First-principles data

Formula & Symmetry & Case & Functional & Result & lab value \\
\hline
RbCrSe₂O₈ & P3̄ & - & PET-OMat-S (machine-learned potential) & softest optical mode frequency at q = 0 (negative if unstable) 47.10 cm-1 & - \\
La₂Sb & I4/mmm & +1.2% biaxial strain in the (001) plane & SCAN & average DOS within approximately ±0.2 eV of the Fermi level 1.255 states/eV per atom & - \\
C₂H₃N & Cmc2₁ & at 3 GPa & r2SCAN+D4 & electron band mass 1.02 m₀ & - \\
Be₂SnGeSb₄ & I4̄ & - & DFT (PBEsol) & E_f 0.06 eV per atom & - \\
BeTe & F4̄3m & +0.8% biaxial strain in the (111) plane & DFT (LDA) & electron band mass 0.35 m₀ & - \\
NpSn3 & P4/mmm & +1% biaxial strain in the (100) plane & DFT (r2SCAN) & average DOS within approximately ±0.4 eV of the Fermi level 0.888 states/eV per atom; largest atomic spin magnetic moment 3.995 μB & unstrained NpSn3 (AuCu3 type, Pm-3m): ordered moment = 0.29 μB (for Np, from Mössbauer effect, not neutrons) \\
CsCl-type RhIn & - & -1.5% biaxial strain in the (001) plane & WC & average DOS within approximately ±0.2 eV of the Fermi level 0.403 states/eV per atom; Fermi velocity averaged over the Fermi surface 5.231 10⁵ m/s; direction-averaged in-plane stress σip (positive for tension) 0.660 GPa & - \\
Na₆AsPS₈ & Pm & +1% uniaxial strain along [001] & DFT (r2SCAN) & maximum distance from P to its first-shell neighbors 2.049 Å; average lateral strain -0.413 % & - \\
NbWMoS₆ & Cm & on the lattice of NbWMoSe6 & hybrid DFT (HSE06) & average DOS within approximately ±0.2 eV of the Fermi level 0.174 states/eV per atom & - \\
Co5Ni2Ge4 & P3m1 & - & DFT (PBEsol) & E_f -0.21 eV per atom & - \\
ZnTaNbSb3 & I212121 & - & DFT (PBEsol) & average volume per atom 19.7 Å³ per atom & - \\
CdPbCu₄O₆ & Pmm2 & - & DFT (LDA) & average DOS within approximately ±0.4 eV of the Fermi level 0.335 states/eV per atom & - \\